First-principles data

crystal & case & theory & remark & result \\
\hline
initially bare 4H-SiC(11-20) after adsorption of 7.5 H per nm² & 1.07 nm² cell & r2SCAN+rVV10 & this method missed its lab check on level shifts & highest occupied level of the slab's upper half (relative to vacuum) -5.19 eV; lowest unoccupied level of the slab's upper half (relative to vacuum) -3.58 eV \\
single Ag adatom on bare W-terminated WC(0001) & - & transition-state theory on rev-vdW-DF2 with r2SCAN+rVV10's prefactor & the same calculation in r2SCAN+rVV10 missed its lab check on barriers & rate per path of hopping in the easiest direction (25 °C) 5.3e+09 s⁻¹; rate per path of hopping in the easiest direction (100 °C) 1.6e+10 s⁻¹; rate per path of hopping in the easiest direction (250 °C) 6e+10 s⁻¹ \\